DFT results

Compound, Space group, System, Method, Remark, Result, measured
Ge2Ta2O9, C2/c, -, HSE, -, computed minimum vertical gap between the valence and conduction bands 4.61 eV, -
TiO₂ (titanium(IV) oxide), Pbcn, -, HSE, -, computed minimum vertical gap between the valence and conduction bands 3.50 eV, "TiO2 (anatase, I41/amd): smallest direct gap = 3.5 eV"
Bi₂Ge₂S₇, P1, -, HSE, -, computed minimum vertical gap between the valence and conduction bands 2.75 eV; computed Eg (with SOC) 2.27 eV, -
Na3SbO4, P2/c, -, HSE, -, computed minimum vertical gap between the valence and conduction bands 4.15 eV, -
La2MgNiO6, C2/m, -, r2SCAN+U, -, computed minimum vertical gap between the valence and conduction bands 1.73 eV, -
Na4Mg2Sn6B9N9Se10S6, P-6m2, -, HSE, -, computed minimum vertical gap between the valence and conduction bands 1.39 eV, -
PbDyCuSe₃, Pnma, -, HSE, 4f levels left out, computed minimum vertical gap between the valence and conduction bands 2.14 eV; computed Eg (with SOC) 1.73 eV, -
Li₃Mg₂TaO₆, Fddd, -, r²SCAN, -, computed minimum vertical gap between the valence and conduction bands 4.93 eV, -
calcio-olivine (calcium orthosilicate), -, -, HSE, -, computed minimum vertical gap between the valence and conduction bands 6.06 eV; calculated density 2.97 g/cm3; formation energy with respect to competing phases -35 meV per atom, "density = 2.974 g/cm³ (γ (calico-olivine), neutron powder diffraction)"
RbMgBi, P4/nmm, -, HSE, -, computed minimum vertical gap between the valence and conduction bands 0.92 eV; computed Eg (with SOC) 0.25 eV, -
Y₂₀Hf₉N₃₂, R32, -, HSE, -, computed minimum vertical gap between the valence and conduction bands 1.70 eV; calculated density 7.38 g/cm3; formation energy with respect to competing phases 60 meV per atom, -
Ca₃SbN, P6₃/mmc, no spin, r²SCAN, -, computed minimum vertical gap between the valence and conduction bands 1.31 eV, -